AuAlI4 (I-4)
functional: PBEsol
remark: without LO-TO splitting
highest-frequency Γ mode without LO–TO splitting: 322 cm⁻¹

Ir2CuAl4 (R-3m), +2.25% shear strain between [1-100] and [11-20]
functional: r2SCAN
remark: without LO-TO splitting
highest-frequency Γ mode without LO–TO splitting: 373 cm⁻¹

CaIn₂P₂ (R3̄m)
functional: r2SCAN
remark: without LO-TO splitting
highest-frequency Γ mode without LO–TO splitting: 286 cm⁻¹

Cd₅S₃Se₂ (I4̄m2), +2% uniaxial strain along [001]
functional: r2SCAN
remark: without LO-TO splitting
highest-frequency Γ mode without LO–TO splitting: 284 cm⁻¹